Computed values

Compound, Symmetry, Functional, Remark, Result
Sc₃BO₆(121) slab, "Pnma, orthorhombic", r2SCAN, -, surface energy 1.4 J m-2
Pd₈B, "Fm-3m, cubic", r2SCAN, -, volume 14 Å^3/atom
KSnTe₂(110) slab, "I4/mcm, tetragonal", r2SCAN, perhaps lowered by a distortion, surface energy 0.2 J m-2
RbFe₂P₂(001) slab, "I4/mmm, tetragonal", r2SCAN, may be polar, surface energy 0.8 J m-2
Ga₃Rh(NO₂)₄(NO₃)₁₆, "P1, triclinic", r²SCAN+rVV10, -, bulk elastic modulus 18 GPa
Ba₂₄Sr₁₁CaO₃₆(110) slab, "Pmm2, orthorhombic", r2SCAN, -, ionization potential (IP) 3.2 eV
PdSe, "P4₂/mbc, tetragonal", G₀W₀@r²SCAN (with r²SCAN's spin-orbit coupling added), -, theoretical smallest direct gap from G0W0 with spin-orbit coupling 0.79 eV; theoretical minimum direct gap minus fundamental gap from G0W0 with spin-orbit coupling 0.12 eV
SrBi₂O₆, "P-31m, trigonal", r²SCAN+rVV10, -, net spin moment 0.0 Bohr magnetons per atom
Ti₃Ir₃Al₂, "R3m, rhombohedral", PBEsol, -, net spin moment 0.0 Bohr magnetons per atom
LuTi₇N₈, "Fm-3m, cubic", r2SCAN, -, net spin moment 0.0 Bohr magnetons per atom
TbRhAs, "Pnma, orthorhombic", r2SCAN, -, volume 18 Å^3/atom
ordered CdGeAs₁.₅P₀.₅, "C2, monoclinic", r2SCAN, -, net spin moment 0.0 Bohr magnetons per atom